Simulation summary

When a sheet of iron(II) telluride is calculated with MACE-MPA-0 (machine-learned potential), the lowest optical-branch frequency at the BZ center (negative for an imaginary mode) is 65.32 cm^-1.
We ran MS2 on copper indium sulfide (space group P6_3/mmc, #194) (remark: doubtful) and found that its harmonic mean of the directional hole effective masses is 0.775 m₀. When CuInS2 (roquesite, I-42d) is measured, the hole mass is 1.3 m_e (Hall effect).
We ran DFT (PBE) on Al9 Fe3 Y1 (space group C2/m, #12) and found that its mean atomic volume is 15.1 Å3/atom.
We ran PET-OMAD-S (machine-learned potential) on cesium thallium trichloride (space group Fm-3m, #225) (uniaxial strain ∥ [110]: +1%) and found that its strain energy E_s is 0.104 meV atom⁻¹ and its uniaxial tensile stress (negative in compression) is 0.091 GPa.
When a sheet of Al2 S1 Se1 is calculated with DFT (PBEsol), the formation energy per atom is -0.75 eV/atom.
When Al1 As6 B5 (space group P-6m2, #187) is calculated with DFT-LDA (remark: doubtful: it includes the strain energy of another functional's geometry), the formation energy per atom is 0.65 eV/atom.
We ran r2SCAN meta-GGA on As1 Nb2 P1 (space group Pc, #7) (uniaxial strain ∥ [100]: -1%) and found that its strain energy E_s is 1.978 meV atom⁻¹ and its uniaxial tensile stress (negative in compression) is -3.675 GPa.
We ran DFT (PBEsol) on Ir1 Ni1 Ru2 (space group P-6m2, #187) and found that its lowest optical-branch frequency at the BZ center (negative for an imaginary mode) is 128.9 cm^-1.
When ZnHgSeTe (space group Pmm2) (+1% biaxial strain in the (100) plane, other dimensions held) is calculated with DFT (PBE), the lowest optical-branch frequency at the BZ center (negative for an imaginary mode) is 33.50 cm^-1.
When Mg1 Te4 Y2 (space group P-6m2, #187) ((0001) biaxial strain, ε = +2%) is calculated with revPBE, the harmonic mean of the directional hole effective masses is 0.822 m₀, the strain energy E_s is 5.150 meV atom⁻¹ and the mean biaxial stress (tension positive) is 0.974 GPa.
When As1 Ca1 O6 V1 (space group Cm, #8) is calculated with PET-OMat-S (machine-learned potential), the lowest optical-branch frequency at the BZ center (negative for an imaginary mode) is 94.77 cm^-1.
We ran DFT (PBE) on Al1 In4 P5 (space group Imm2, #44) (at a pressure of 2 GPa) and found that its cell parameter a is 4.100 Å, its unit-cell parameter b is 20.51 Å, its lattice constant c is 5.794 Å, its volumetric mass density is 4.369 g/cm³, its mean nearest-neighbour distance is 2.473 Å and its shortest center-to-vertex distance in the P coordination polyhedron is 2.365 Å.
When Pt2 S3 Tl1 (space group P-3m1, #164) is calculated with DFT (PBE), the mean atomic volume is 23.4 Å3/atom.
When CdZnTe2 (space group P3m1) (-1.6% biaxial strain in the (0001) plane) is calculated with bond-order (force field) (remark: without LO-TO splitting), the highest-frequency Γ mode without LO–TO splitting is 231 cm^-1.
When C1 N1 Nb1 Ta1 (space group P3m1, #156) is calculated with DFT (PBEsol), the electronic density of states near the Fermi level (within about 0.2 eV) is 0.600 states/eV per atom.
We ran HSE06 hybrid DFT on B1 N6 Sc5 (space group P3m1, #156) and found that its calculated band gap E_g is 2.49 eV.
We ran SevenNet-0 (machine-learned potential) on O6 Sn1 Sr1 Ti2 (space group Fm-3m, #225) and found that its shear modulus (VRH average) is 88.82 GPa, its VRH Young's modulus is 226.4 GPa, its C11 is 286.6 GPa, its C12 is 108.1 GPa, its C44 is 88.54 GPa and its Poisson's ratio (Voigt–Reuss–Hill average) is 0.275.
When thortveitite-type calcium pyroarsenate is calculated with DFT (PBEsol), the Ca-site bond length averaged over the 6 nearest neighbours is 2.337 Å.
We ran rVV10 on In4 S2 Se1 Te1 (space group P3m1, #156) and found that its mean atomic volume is 30.4 Å3/atom.
We ran DFT (PBEsol) on Al1 K1 Te2 (space group I4/mcm, #140) ((001) biaxial strain, ε = +1%) and found that its strain energy E_s is 0.812 meV atom⁻¹ and its mean biaxial stress (tension positive) is 0.425 GPa.
We ran HSE06@PBE on Ge1 Mg1 O4 Zn1 (space group I2_12_12_1, #24) (uniaxial strain ∥ [010]: +1.2%) and found that its calculated direct band gap is 4.253 eV.
We ran MACE-MPA-0 (machine-learned potential) on 1T-palladium ditelluride (at a pressure of 6 GPa) and found that its lowest optical-branch frequency at the BZ center (negative for an imaginary mode) is 86.79 cm^-1.
When Ag1 Cu1 O1 (space group Cmme, #67) (uniaxial strain ∥ [001]: +2%) is calculated with HSE06 hybrid DFT (remark: doubtful: the step to a band edge, which was taken from another method's bands, may not hold here), the calculated band gap E_g is 1.55 eV.
When S1 Se2 Sn3 (space group P-3m1, #164) (at a pressure of 1.5 GPa) is calculated with vdW-DF-C09, the lowest optical-branch frequency at the BZ center (negative for an imaginary mode) is 66.86 cm^-1.